First-principles data

Within PBEsol, V substituting for Ge (site 2 of 3) in Ge3Si3N8 in Cc (1 in 6) is found to have a substitution energy of -0.56 eV. Al3P2As in Imm2, orthorhombic was studied in LDA, where its unit-cell parameter a equals 3.895 angstrom, its b-axis length equals 11.69 angstrom and its unit cell dimension c equals 5.508 angstrom. Within PBE, Ti3Se2O4 in C2, monoclinic is found to have a calculated widest band gap in the vicinity of the Fermi level of 1.392 eV and a calculated energy gap between occupied and unoccupied states of 1.392 eV. Ti5MoN6 in C2/m, monoclinic was studied in r2SCAN, where its calculated band gap equals 0.00 eV. Within PBEsol, Y6Cd2AlGaS14 in P3 is found to have an electron effective mass m* of 0.57 m_e. the YSc2N3 (110) surface in I4/mmm, tetragonal (slab thickness = 9.3 Å) was studied in r2SCAN, where its surface energy γ equals 1.10 J m⁻². Mn_Cu in fluorite-type Al2Cu (1/8 substitution) was studied in PBEsol, where its density of states within about 0.4 eV of the Fermi energy equals 0.374 states/eV per atom, its spin polarization ratio near the Fermi energy equals -1.78 %, its net spin magnetic moment per cell equals 1.682 Bohr magnetons and its maximum local spin moment equals 1.656 Bohr magnetons. Within LDA, Pb substituting for Ga in Ga2S2Te in I41md (1 in 12) is found to have a calculated widest band gap in the vicinity of the Fermi level of 0.986 eV and a calculated energy gap between occupied and unoccupied states of 0.000 eV. SrSnO2 in P21/c, monoclinic was studied in HSE06@PBE, where its calculated band gap equals 2.45 eV. Ta2C (tantalum hemicarbide) in Fd-3m, cubic was studied in PBE, where its E_form equals -0.50 eV per atom. Measurements on Ta2C (P-3m1) find a formation enthalpy of -51 kcal/mol (298 K). Within MACE-MPA-0 (machine-learned potential), a sheet of ZrSn3Se8 is found to have an E_form of -0.57 eV per atom. Within PET-OMAD-S (machine-learned potential), the YSc5N6 (100) surface in C2/m, monoclinic (slab thickness = 14.6 Å) is found to have a surface energy γ of 2.90 J m⁻².